First-principles data

As measured, ZnS (phase not stated) has a pressure slope of the gap of 57 meV/GPa and a bulk modulus of 76.9 GPa. DFT (r2SCAN) gives ZnS in P3m1 a pressure coefficient of the band gap dE_g/dP of 58.8 meV/GPa, a calculated band gap volume deformation potential of -4.61 eV, a calculated dE_g^dir/d ln V of -4.61 eV and a B of 78.4 GPa.
r2SCAN+rVV10 gives C<sub>16</sub>H<sub>28</sub>N<sub>2</sub>O<sub>16</sub>S<sub>2</sub> in P-1 a NN H–O separation of 0.97 Å, a NN H–N separation of 1.03 Å, a NN C–H separation of 1.08 Å, a NN C–O separation of 1.24 Å, a shortest C–C bond length of 1.38 Å and a NN O–S separation of 1.46 Å.
r2SCAN+rVV10 predicts that Sn2P2O7 in C2/c has an electric field gradient V<sub>zz</sub> at Sn of -21.7 ×10²¹ V/m², an EFG asymmetry parameter η at the Sn site of 0.18, an electric field gradient V<sub>zz</sub> at P of 4.63 ×10²¹ V/m² and an EFG asymmetry parameter η at the P site of 0.33.
r2SCAN+U gives Sr(VO)2(AsO4)2 in P212121 a m<sub>h</sub>* along a of 31 m₀.
DFT (r2SCAN) predicts that Sc<sub>3</sub>Mg<sub>3</sub>Pt<sub>2</sub> in P-62m has an electric field gradient V<sub>zz</sub> at Sc of 4.69 ×10²¹ V/m², an EFG asymmetry parameter η at the Sc site of 0.33, a modulus of the scandium nuclear quadrupole coupling e²Qq/h of 24.9 MHz, a highest Sc NQR frequency of 5.28 MHz, an electric field gradient V<sub>zz</sub> at Mg of -1.62 ×10²¹ V/m² and an EFG asymmetry parameter η at the Mg site of 0.89.
r2SCAN+U+rVV10 gives K<sub>3</sub>AgCo<sub>2</sub>Cl<sub>8</sub> in P-3m1 a 3p orbital population per Cl atom (occupied states) of 5.7 and an occupied Cl 3p band center relative to the valence band maximum of -2.36 eV.
hybrid DFT (HSE06) gives IrTe<sub>6</sub>Cl<sub>3</sub> in R-3c a calculated bandgap energy of 1.68 eV.
DFT (r2SCAN) gives BiCd<sub>2</sub>O<sub>2</sub>(AsO<sub>4</sub>) in Cmc2<sub>1</sub> an average Bi Bader charge of 1.92 e, an average Cd Bader charge of 1.37 e, an average As Bader charge of 2.76 e and an average O Bader charge of -1.24 e.
DFT (r2SCAN) predicts that CaScZn<sub>10</sub> in Pmmm has a 3d orbital population per Sc atom (occupied states) of 2.3, a centre of gravity of the occupied Sc 3d states with respect to the Fermi energy of -1.56 eV, a 3d orbital population per Zn atom (occupied states) of 10 and a centre of gravity of the occupied Zn 3d states with respect to the Fermi energy of -7.76 eV.
DFT (r2SCAN) gives Ca<sub>8</sub>MgCu<sub>2</sub> in C2/m a colour parameter L* of 88, a redness (a*) of -1, a CIELAB b* of 8 and a CIELAB chroma C* of 8.
DFT (r2SCAN) predicts that Ba<sub>2</sub>Cm(BO<sub>3</sub>)<sub>2</sub>Cl in P2<sub>1</sub>/m has a b-axis hole effective mass of 2.5 m₀ and a m<sub>h</sub>* along a of 3.1 m₀.
DFT (r2SCAN) predicts that Sc<sub>2</sub>CoCuC in P4/mmm has a modulus of rigidity (G) of 74.3 GPa, a Young's modulus of 187 GPa, a Poisson's ratio σ of 0.26, a density of 5.09 g/cm3, a B of 126 GPa and a Ranganathan–Ostoja-Starzewski anisotropy index of 1.2.